Computed values

Within r²SCAN+rVV10, Br-substituted, OH-terminated amorphous InGaZnO4 (rearranged, 6.9 OH nm⁻² replaced) (cell area 1.16 nm²) (remark: a rebuilt layer, which a real surface needn't reach; one patch of a glass that a learned potential made) is found to have a mean Bader charge before the modification (surface Zn bonded to 1 Br of the added atoms) of 1.35 e, a mean Bader charge after the modification (surface Zn bonded to 1 Br of the added atoms) of 1.26 e, a mean length of the intact back bonds to O before the modification (surface Zn bonded to 1 Br of the added atoms) of 2.036 Å and a mean length of the intact back bonds to O after the modification (surface Zn bonded to 1 Br of the added atoms) of 1.952 Å. the elementary step SiBr* + * → Br* + Si* on Mo(110) with 14.3 Si/nm² pre-adsorbed (A = 1.12 nm²) was studied in harmonic transition-state theory on r²SCAN+rVV10//rev-vdW-DF2 (remark: the same calculation in rev-vdW-DF2 missed its lab check on clean surfaces' barriers; the surface itself rearranges; the layer rearranges into a higher form than its reference, and a lower one may exist; a lower path, on which other bonds change too, may exist), where its log10 of the backward rate constant in s⁻¹ (300 °C, per site at unit coverages) equals 3.3. Within optB88-vdW//rev-vdW-DF2, Al(N(CH3)2)F2 adspecies on the Al-terminated (110) surface of Al3Ti (remark: the same calculation in rev-vdW-DF2 missed its lab check on binding energies) is found to have a harmonic free energy of adsorption at 10 Pa (200 °C) of -1.10 eV, a harmonic free energy of adsorption at 10 Pa (300 °C) of -0.82 eV and a harmonic free energy of adsorption at 10 Pa (400 °C) of -0.54 eV. Within r²SCAN-D4//ωB97X-D3(BJ), the gas-phase dissociative ionization e⁻ + SnMe(OMe)3 → Sn(OMe)3⁺ + CH3 + 2 e⁻ (remark: not checked against measurements) is found to have a thermochemical threshold energy at 0 K of 10.18 eV. Within ωB97M-V//r²SCAN+rVV10, the reaction Zr* + 4 F* + 2 HBr(g) → Zr vacancy + ZrF2Br2(g) + 2 HF(g) at a top Zr atom (originally bonded to 6 F) on β-ZrF4(100) (1.54 nm² cell) (remark: r2SCAN+rVV10 missed its lab check on which materials etch) is found to have an overall reaction energy per atom removed of 3.92 eV. gaseous LaH2(OH)⁺ (doublet, rearranged, cation of: dihydrido(hydroxo)lanthanum) was studied in ωB97X-D3(BJ), where its shortest La-H distance equals 2.554 Å and its La-O distance equals 2.071 Å. An In atom (bonded to 6 O at 2.06 to 2.53 Å) in amorphous phase of In-Ga-Zn-O with 3:1:2 cation stoichiometry (sample 6, generated by quenching, no defect introduced) was studied in HSE06 on r²SCAN geometries (remark: such values missed their lab check, which had only other elements; a learned potential made the glass), where its quadrupole coupling C_Q of ¹¹⁵In equals -115 MHz. Al(MeCp)I2 adsorbed on Al/Sc-terminated Al3Sc(111) was studied in detailed balance with unit sticking on optB88-vdW//rev-vdW-DF2 (remark: the same calculation in rev-vdW-DF2 missed its lab check on binding energies), where its log10 of the desorption rate constant in s⁻¹ (200 °C) equals -9.4, its log10 of the desorption rate constant in s⁻¹ (300 °C) equals -4.7 and its log10 of the desorption rate constant in s⁻¹ (400 °C) equals -1.5. Within DFT-r2SCAN, an O atom (bonded to 1 In and 3 Zn; 2.99 Å from the defect) at an O vacancy holding one H (charge -1; as H on metal; the missing O was bonded to 2 In and 1 Ga; nearest metals Ga at 1.8 Å, In at 1.8 Å, In at 2.0 Å, Ga at 3.2 Å and Ga at 3.2 Å) in amorphous phase of In-Ga-Zn-O with 1:3:2 cation stoichiometry (remark: not checked against measurements; a learned potential made the glass; it may ionize in a larger cell; metals trap two of the electrons, and in HSE06 such forms are almost never as stable as charge +1; without the cell's charged background, about 0.2 eV higher per unit of positive charge; with the core hole its sign may differ) is found to have an initial-state O 1s binding-energy shift (relative to its element's mean in the defect-free film) of -0.29 eV and an initial-state O 1s binding-energy shift (relative to the same atom without the defect) of -0.06 eV. an interstitial O2 molecule in amorphous In-Ga-Zn oxide (In:Ga:Zn = 1:2:1) (at a site beside a void where it rests at charge 0 as a triplet O2 molecule, with O bonded to no metal, and O bonded to no metal, Fermi level at the conduction band minimum, against O2 gas) was studied in DFT-HSE06 (remark: a learned potential made the glass; not checked against measurements, and a related check on crystals missed; without dispersion; one site in one model), where its formation energy (charge 0) equals 0.56 eV, its formation energy (charge -1) equals -0.01 eV and its formation energy (charge -2) equals -0.22 eV. Within rev-vdW-DF2, the elementary step Al(CH3)2ClF* + TiF3* → Ti(CH3)F3* + Al(CH3)ClF* on the Al-terminated (110) surface of γ-TiAl (remark: this method missed its lab check; the saddle is only one stage's, and another may be higher; the barrier may be too low, as DFT didn't follow the whole path; DFT didn't follow the whole path) is found to have an activation barrier from the separately adsorbed reactants of 0.59 eV. Within r²SCAN-D4/SMD//B3LYP-D4, aqueous Si–N cleavage of the Si(OH)3-N(SiH3)2 cluster model of SiN_x with water as the reactant and H2SO4 as the promoter (extra explicit H2O: 3, etchant: 1 mol/L, preassociated, mechanism: associative) (remark: this method missed its lab check; the change with temperature is unreliable; ωB97M-V's Si-N barriers are far below those from measured etch rates) is found to have a log10 of the Eyring rate per bond in s⁻¹ (80 °C, 1 mol/L of preassociated etchant) of 3.7 and a log10 of the Eyring rate per bond in s⁻¹ (160 °C, 1 mol/L of preassociated etchant) of 3.5. An interstitial N atom in PdAl [P213] was studied in DFT-PBEsol (remark: not checked against measurements), where its formation energy relative to that of N's most stable site (extreme Pd-rich limit, where a native defect costs no energy) equals 0.00 eV, its formation energy relative to that of N's most stable site (extreme Al-rich limit, where a native defect costs no energy) equals 0.25 eV and its formation energy relative to that of N's most stable site (chemical potentials midway between their two extremes) equals 0.00 eV. Within rev-vdW-DF2, Cl/RuAl(100) adlayer system with atomic Cl on the Al termination (A = 1.07 nm²) (remark: a forced packing, past saturation) is found to have a work function (14.9 per nm²) of 6.06 eV and a mean Bader charge per adsorbate (14.9 per nm²) of -0.75 e. The etch step (*Si)SiI3 + I(g) → *Si• + SiI4(g) (I• breaking the last Si-Si back bond) on Si(111) with a full layer of H, one on each top Si atom (cell area 1.15 nm²) was studied in HSE06-D3(BJ)//r²SCAN+rVV10 (remark: this method missed its lab check on barriers; a lower path may exist; its electronic state is in doubt; semilocal DFT tends to lower or remove radicals' barriers), where its activation barrier (from the adsorbed state) equals 1.43 eV and its reverse barrier (from the adsorbed products) equals 1.39 eV. Within CCSD(T)//ωB97X-D3(BJ), the gas-phase dissociative ionization e⁻ + SrCp → Sr + Cp⁺ + 2 e⁻ (remark: not checked against measurements) is found to have a thermochemical threshold energy at 0 K of 11.37 eV. Within ωB97X-D3(BJ), an intermediate of the gas-phase protolysis Ru(dmpd)2 + HCl → Ru(dmpd)Cl + Hdmpd (singlet, whose only reacting bonds are the old Ru-C and the new H-C; Hdmpd: 2,4-dimethyl-1,3-pentadiene, dmpd: 2,4-dimethylpentadienyl) is found to have a Ru-C distance (bond that the reaction breaks) of 2.14 Å, a Ru-C Mayer bond order (bond that the reaction breaks) of 2.33, a H-Cl distance (bond that the reaction breaks) of 2.17 Å, a H-Cl Mayer bond order (bond that the reaction breaks) of 0.22, a Ru-Cl distance (bond that the reaction forms) of 3.62 Å and a Ru-Cl Mayer bond order (bond that the reaction forms) of 0.11. an O vacancy with added NH near the interface of amorphous Al2O3 on amorphous In3GaZn2O8 (0.4 Å into the amorphous Al2O3 from interface 1) was studied in DFT-HSE06 (remark: one site in one model), where its net spin moment (charge state 0) equals 0.00 μB. Within transition-state theory on optB88-vdW//r²SCAN+rVV10, the reaction [C4H9O3P]H* + Hf(NMe2)4 → [C4H9O3P]Hf(NMe2)3* + HNMe2 (Hf(NMe2)4 = tetrakis(dimethylamido)hafnium) at a full inhibitor layer of butylphosphonic acid (bound by BuPO3H2 + OH* → PC4H10O3* + H2O; 5.6 per nm²), less one molecule per cell, on Cu native-oxide surrogate, Cu2O(100) with 5.6 bridging OH per square nanometer (1.43 nm² surface unit cell, gas-phase pressure of 10 Pa) (remark: not checked against measurements; a surface atom is drawn up, over an unknown barrier; its electronic state is in doubt; other bonds change too; the reference layer relaxed to a lower form; with estimated vibrations) is found to have a Arrhenius activation energy of desorption of the gaseous product (250 °C) of 0.45 eV and a log10 of the rate constant of desorption of the gaseous product in s⁻¹ (250 °C) of 12.5. Within DFT (LDA), a (100) superlattice of rutile TiO2 and ZrO2 (2 and 1 cation planes in turn, stress-free, space group Pnn2, the ideal rutile cell's axes, single domain at 0 K and fixed strain) (remark: the same calculation in r2SCAN+rVV10 missed its lab check; the rutile cell can't hold a distortion that may lower it; the cell is polar, so this may be a frozen ferroelectric's response; undoped rutile TiO2 comes out much too soft) is found to have a mean static permittivity of 66.4, a static permittivity normal to the layers of 58.8, a static permittivity along a of 58.8, a static permittivity along b of 66.0 and a static permittivity along c of 74.6. Within transition-state theory on optB88-vdW//r²SCAN+rVV10, MoCl5 adsorbed on a full inhibitor layer of 1,2-ethanedithiol (bound by ethanedithiol → C2H4* + 2 S* + H2; 2.0 per nm²) on bare W(110) (1.48 nm² cell) (remark: not checked against measurements; with estimated vibrations) is found to have a Arrhenius activation energy of molecular desorption (400 °C) of 1.23 eV, a log10 of the rate constant of molecular desorption in s⁻¹ (250 °C) of 6.8, a log10 of the rate constant of molecular desorption in s⁻¹ (400 °C) of 9.5 and a log10 of the rate constant of molecular desorption in s⁻¹ (550 °C) of 11.1. Within ωB97M(2)//PBE0-D3(BJ), the gas-phase reaction SiMe2(NMe2)2 + NH3 → SiMe2(NH2)(NMe2) + HNMe2 (remark: not checked against measurements) is found to have a reaction enthalpy at 298 K of 4.1 kJ/mol. The reaction O-[C5H13O2Si]* + HfCp(NMe2)3 → O-Hf(C5H5)(NMe2)2* + [C5H13O2Si]NMe2 (HfCp(NMe2)3 = (cyclopentadienyl)tris(dimethylamido)hafnium) at a full inhibitor layer of trimethoxy(propyl)silane (bound by Si(nPr)(OMe)3 + H* → SiC5H13O2* + CH4O; 2.8 per nm²), less one molecule per cell, on amorphous SiO2 with 4.1 OH per nm² (1.45 nm² cell, gas at 10 Pa) was studied in transition-state theory on ωB97M-V//r²SCAN+rVV10 (remark: not checked against measurements; an unconfirmed saddle; one patch of a glass that a learned potential made; the slab has a lower form; with estimated vibrations), where its log10 of the rate constant of the reaction from the adsorbed state in s⁻¹ (250 °C) equals -12.7. Within DFT-r2SCAN, crystalline germanium (Fd-3m) with 3.4×10²⁰ cm⁻³ of thallium impurities occupying 0.781% of the lattice sites (periodic dopants in charge state q = 0, undoped lattice parameters from r2SCAN, w/o SOC, CB edge taken as Ec(L)) (remark: not checked against measurements) is found to have an energy of the conduction valley at Γ relative to the band edge (undoped host) of -0.062 eV, a change on doping in the energy of the conduction valley at Γ relative to the band edge of -0.001 eV, an energy of the conduction valley at 0.81 of the way from Γ to X relative to the band edge (undoped host) of 0.346 eV and a change on doping in the energy of the conduction valley at 0.81 of the way from Γ to X relative to the band edge of 0.000 eV.